Formula; Case; Functional; Remark; Result
AbbA BccB-stacked parallel InSe bilayer; out-of-plane pressure of 0.5 GPa, stacking labeled bottom to top, anions in uppercase; HSE06-D3(BJ) on r2SCAN+rVV10 geometries; not checked against measurements; electrostatic potential step (vacuum above minus below) -0.6 mV
monolayer WSSe (S-W-Se from bottom to top) on monolayer WSe2 with AbA BcB stacking; registry given bottom first, anions in caps, strained to a shared lattice constant a; rev-vdW-DF2 in Quantum ESPRESSO on VASP's geometries; "not checked against measurements; a Janus layer's step is sensitive to this code's pseudopotentials"; electrostatic potential step (vacuum above minus below) 496.8 mV
rhombohedral-stacked WSe2 bilayer in the AbA BcB configuration; out-of-plane pressure of 8 GPa, stacking labeled bottom to top, anions in uppercase; rev-vdW-DF2; not checked against measurements; "electrostatic potential step (vacuum above minus below) -129.6 mV; interlayer shear mode of rigid layers 29.1 cm-1; interlayer breathing mode of rigid layers 51.4 cm-1; splitting of the top two valence bands at K 164 meV; mean electrostatic potential at the upper layer's atoms minus the lower's -125.9 mV"
5-layer stack of MoS2 in AbA BcB CaC AcA CbC stacking; atomic planes listed from the bottom, A/B/C for anions and a/b/c for cations; HSE06-D3(BJ) on r2SCAN+rVV10 geometries; not checked against measurements; "electrostatic potential step (vacuum above minus below) -153.6 mV; out-of-plane 2D polarization (positive upward) -1.360 pC/m"
stack of α-In2Se3-type In2S3 (fourfold side up), α-In2Se3-type In2S3 (fourfold side up) and α-In2Se3-type In2S3 (fourfold side down) (bottom to top) in AcBbA BaCcB CaAbC stacking; atomic planes listed from the bottom, A/B/C for anions and a/b/c for cations; LDA; "not checked against measurements; rough, as the gap is nearly or fully closed"; "electrostatic potential step (vacuum above minus below) 1111.1 mV; out-of-plane 2D polarization (positive upward) 9.838 pC/m"
bilayer of WSSe (S-W-Se from the bottom) midway between AbA BcB and AbA CaC stacking; atomic planes listed from the bottom, A/B/C for anions and a/b/c for cations; optB86b-vdW; not checked against measurements; electrostatic potential step (vacuum above minus below) 1379.4 mV
R-type BN homobilayer with Ab Bc stacking; out-of-plane pressure of 8 GPa, stacking labeled bottom to top, anions in uppercase; optB86b-vdW; not checked against measurements; "electrostatic potential step (vacuum above minus below) 336.9 mV; interlayer shear mode of rigid layers 62.5 cm-1; interlayer breathing mode of rigid layers 165.9 cm-1; mean electrostatic potential at the upper layer's atoms minus the lower's 326.5 mV"
rhombohedral-stacked WS2 bilayer in the AbA BcB configuration; out-of-plane pressure of 2 GPa, stacking labeled bottom to top, anions in uppercase; rev-vdW-DF2; not checked against measurements; "electrostatic potential step (vacuum above minus below) -90.2 mV; interlayer shear mode of rigid layers 23.1 cm-1; interlayer breathing mode of rigid layers 39.7 cm-1; splitting of the top two valence bands at K 104 meV; mean electrostatic potential at the upper layer's atoms minus the lower's -88.8 mV"
bilayer of α-In2Se3-type Ga2S3 (fourfold side down) midway between AbBcA BaAcB and AbBcA CbBaC stacking; atomic planes listed from the bottom, A/B/C for anions and a/b/c for cations; HSE06-D3(BJ) on r2SCAN+rVV10 geometries; not checked against measurements; electrostatic potential step (vacuum above minus below) -3310.0 mV
a bilayer of MoSSe (S-Mo-Se from the bottom) on MoSe2 midway between AbA BcB and AbA CaC stacking; sites lettered from the bottom, anions in capitals, strained to a common lattice; optB86b-vdW; not checked against measurements; electrostatic potential step (vacuum above minus below) 634.8 mV
WSSe/MoSe2 heterobilayer with AbA CbC stacking (top layer S-W-Se from the bottom up); registry given bottom first, anions in caps, strained to a shared lattice constant a; optB86b-vdW; not checked against measurements; "electrostatic potential step (vacuum above minus below) 654.1 mV; interlayer shear mode of rigid layers 12.9 cm-1; interlayer breathing mode of rigid layers 26.1 cm-1"
an antiparallel bilayer of PtSe2 on GaSe midway between AbbA BaC and AbbA CbA stacking; sites lettered from the bottom, anions in capitals, strained to a common lattice; HSE06-D3(BJ) on r2SCAN+rVV10 geometries; not checked against measurements; electrostatic potential step (vacuum above minus below) -105.9 mV
bilayer of WSSe (Se-W-S from the bottom) on MoSSe (S-Mo-Se from the bottom) midway between AbA BaB and AbA CbC stacking; registry given bottom first, anions in caps, strained to a shared lattice constant a; optB86b-vdW; not checked against measurements; electrostatic potential step (vacuum above minus below) 53.1 mV
antiparallel bilayer of Bi2Se3 on InSe in AbbA BaCbA stacking; registry given bottom first, anions in caps, strained to a shared lattice constant a; HSE06-D3(BJ) on r2SCAN+rVV10 geometries; "not checked against measurements; rough at this method's coarser settings"; electrostatic potential step (vacuum above minus below) 23.6 mV
a stack of MoS2, MoS2 and WS2 (bottom to top) in AbA BcB CaC stacking; sites lettered from the bottom, anions in capitals, strained to a common lattice; HSE06-D3(BJ) on r2SCAN+rVV10 geometries; not checked against measurements; "electrostatic potential step (vacuum above minus below) -75.7 mV; out-of-plane 2D polarization (positive upward) -0.670 pC/m"
an antiparallel bilayer of PtSe2 in AbC AcB stacking; under a vertical pressure of 4 GPa, sites lettered from the bottom, anions in capitals; rev-vdW-DF2; not checked against measurements; "electrostatic potential step (vacuum above minus below) 121.2 mV; interlayer shear mode of rigid layers 26.3 cm-1; interlayer breathing mode of rigid layers 45.7 cm-1; mean electrostatic potential at the upper layer's atoms minus the lower's 103.9 mV"
bilayer of α-In2Se3 (fourfold side down) in AbBcA AbBcA stacking; atomic planes listed from the bottom, A/B/C for anions and a/b/c for cations; HSE06-D3(BJ) on r2SCAN+rVV10 geometries; "not checked against measurements; a layer's own planes slip at some shifts, so it may keep its form only by symmetry"; electrostatic potential step (vacuum above minus below) -2785.1 mV
antiparallel bilayer of H-WTe2 on H-MoTe2 in AbA AcA stacking; registry given bottom first, anions in caps, strained to a shared lattice constant a; optB86b-vdW; not checked against measurements; electrostatic potential step (vacuum above minus below) 20.8 mV
antiparallel bilayer of PtSe2 on SnS2 midway between AbC AcB and AbC BaC stacking; registry given bottom first, anions in caps, strained to a shared lattice constant a; rev-vdW-DF2; not checked against measurements; electrostatic potential step (vacuum above minus below) 16.0 mV
bilayer of H-WSTe (S-W-Te from the bottom) on MoSe2 midway between AbA BcB and AbA CaC stacking; registry given bottom first, anions in caps, strained to a shared lattice constant a; HSE06-D3(BJ) on r2SCAN+rVV10 geometries; not checked against measurements; electrostatic potential step (vacuum above minus below) 1491.6 mV
a parallel bilayer of boron phosphide on WS2 midway between AbA Bc and AbA Ca stacking; sites lettered from the bottom, anions in capitals, strained to a common lattice; optB86b-vdW; not checked against measurements; electrostatic potential step (vacuum above minus below) 156.0 mV
a bilayer of H-WSTe (S-W-Te from the bottom) on WSe2 in AbA CaC stacking; sites lettered from the bottom, anions in capitals, strained to a common lattice; rev-vdW-DF2; not checked against measurements; "electrostatic potential step (vacuum above minus below) 1411.5 mV; interlayer shear mode of rigid layers 14.4 cm-1; interlayer breathing mode of rigid layers 26.2 cm-1"
parallel bilayer of SnSe2 on GaSe midway between AbbA BcA and AbbA CaB stacking; registry given bottom first, anions in caps, strained to a shared lattice constant a; rev-vdW-DF2; not checked against measurements; electrostatic potential step (vacuum above minus below) -76.7 mV
parallel bilayer of boron phosphide on MoS2 in AbA Ab stacking; registry given bottom first, anions in caps, strained to a shared lattice constant a; rev-vdW-DF2; not checked against measurements; electrostatic potential step (vacuum above minus below) 155.2 mV